Relaxed structures from a DFT study of InAlP2 (P-4m2) with S on 6.25% of the P sites (1.4×10²¹ cm⁻³); ordered alloy, periodic array of neutral dopants, at the undoped r2SCAN lattice

They can include metastable forms, forms that only their symmetry keeps from distorting, and reference structures, such as a clean host or a free molecule. Many lattices were held, and may come from another functional.

A doped cell (Al8In8P15S), relaxed in r2SCAN on the undoped crystal's lattice:
{"group": "Fmm2", "cell": {"a": 16.066, "b": 16.066, "c": 11.388}, "sites": [["Al", "8d", 0.1257, 0, 0.6243], ["Al", "8d", 0.1266, 0, 0.1284], ["Al", "16e", 0.1255, 0.2497, 0.1252], ["In", "8c", 0, 0.1255, 0.376], ["In", "8c", 0, 0.1308, 0.8684], ["In", "16e", 0.2492, 0.1248, 0.3748], ["P", "4a", 0, 0, 0.512], ["P", "8b", 0.25, 0.25, 0.0113], ["P", "8c", 0, 0.2493, 0.0133], ["P", "8d", 0.2488, 0, 0.0113], ["P", "16e", 0.1242, 0.1249, 0.2382], ["P", "16e", 0.1263, 0.1246, 0.7377], ["S", "4a", 0, 0, 0.0142]]}
